Calculated properties

[PBE] Rb2PtP2 in Cmcm: V/N = 30.0 Å^3/atom
[PBEsol+DMFT at 600 K, paramagnetic] Rb2Ag2CrS4 in Ibam, double counting: following, kelvin: 600: DMFT band gap in the paramagnetic phase = 0.3 eV, maximum single-axis long-lived local moment of the paramagnetic phase from DMFT = 2.1 μB, maximum instantaneous local moment along a single axis (DMFT) = 2.57 μB
[r2SCAN+rVV10] KTiVO5 in Pmn21: total magnetic moment per atom = 0.00 μB per atom
[r2SCANh] BaPb2WO6 in R3: calculated E_g (direct) = 3.46 eV, density = 8.56 g cm⁻³, energy relative to competing phases = 96 meV/atom
[PBE] Y2Pt2In in P4/mbm: ΔE_f = -1.08 eV atom⁻¹
[r2SCAN+U] Cs3NiO2(O2) in P-1: V/N = 22.6 Å^3/atom
[r2SCAN] Mn3AsSe2 in Immm: V/N = 19.2 Å^3/atom
[r2SCAN] Hf5Te4 in I4/m: density = 10.69 g cm⁻³, energy relative to competing phases = 27 meV/atom, energy of cohesion = 5.26 eV atom⁻¹, DOS at the Fermi level = 0.58 per eV per atom
[r2SCAN+D4] HgC2H6 in Pnnm: total magnetic moment per atom = 0.00 μB per atom
[PBE] Li2Co5F12 in P-1: calculated E_g (direct) = 0.43 eV
[PBEsol] Co3Ni3N2 in P321: V/N = 9.3 Å^3/atom
[r2SCAN linear response, Monte Carlo] Fe3NiAs4 in P21/m, transition: Néel: T_N (linear response) = 769 K